Calculated properties

Task: estimate the DFT (LDA) result for Kr in Im-3m.
Answer: calculated direct gap E_g,dir 6.786 eV
In the lab, Kr (solid, Fm-3m) shows a band gap of 11.6 eV (single crystal).

Q: What does hybrid DFT (HSE06) give for Al2Zn3S5Se in R3, no. 146?
A: The calculated direct gap E_g,dir is 3.464 eV and the median optical transition energy is 7.666 eV.

Q: What does hybrid DFT (HSE06) give for Mn4P3 in C2/m, no. 12 (9 GPa)?
A: The D(E) averaged from about 0.4 eV below to about 0.4 eV above E_F is 0.336 states/eV per atom, the spin polarization P close to the Fermi level is -23.17 % and the largest local spin magnetic moment μ_spin is 3.344 μ_B.

Task: estimate the hybrid DFT (HSE06) result for ordered Hg0.25Cd0.75S0.75Te0.25 in R3m, no. 160.
Answer: calculated direct gap E_g,dir 0.220 eV

Task: estimate the Stillinger-Weber (force field) result for ordered Cd0.5Hg0.5Te0.75S0.25 in P1, no. 1 (remark: without LO-TO splitting).
Answer: highest-frequency Γ mode without LO–TO splitting 332 cm-1

Q: What does SCAN give for Sc4AsTeSeS in P2/m, no. 10?
A: The calculated bandgap is 0.00 eV.

Q: What does DFT (r2SCAN) give for NiCo2Fe9Mn3 in Cm, no. 8?
A: The D(E) averaged from about 0.4 eV below to about 0.4 eV above E_F is 0.752 states/eV per atom, the spin polarization P close to the Fermi level is -57.32 % and the largest local spin magnetic moment μ_spin is 3.468 μ_B.

Task: estimate the rVV10 result for C14H24N2NiO15P4 in C2/c, no. 15 (0.5 GPa).
Answer: lowest zone-center optical phonon frequency (negative if imaginary) 46.05 cm-1